First-principles data

[DFT-PBEsol] O at the Σ19 (331)[1-10] symmetric tilt grain boundary in fcc Cu, 0.9 solute atoms per nm² (remark: the same calculation in r2SCAN missed its lab check): segregation energy at the most stable site, relative to the most stable site in bulk Cu (negative = bound) = -1.11 eV